Computed values

Compound  System  Theory  Remark  Result
amorphous Ga-Zn-O with Ga:Zn = 1:5  O atom (bonded to 2 Ga and 1 Zn; 3.05 Å from the defect) at interstitial H (charge -1; as H on metal; nearest metals Zn at 1.6 Å, Zn at 1.7 Å, Zn at 2.7 Å, Zn at 2.9 Å and Zn at 3.0 Å)  HSE06 on r2SCAN geometries  such values missed their lab check; a learned potential made the glass; usually not the lowest form at this charge; includes a lasting rearrangement of the glass  electric quadrupole coupling constant C_Q of the O-17 nucleus 5.88 MHz
the reaction SiH3Cl* → SiH2Cl* + H* on Si-terminated PtSi(011) (axes b < a < c) precovered with 17.7 Pt per nm²  1.58 nm² cell  harmonic transition-state theory on rev-vdW-DF2  this method missed its lab check on clean surfaces' barriers; the path may rise further; only an estimate, as no saddle converged; further bonds break past the saddle  log10 of the reaction probability per incident gas molecule at 300 °C 0.0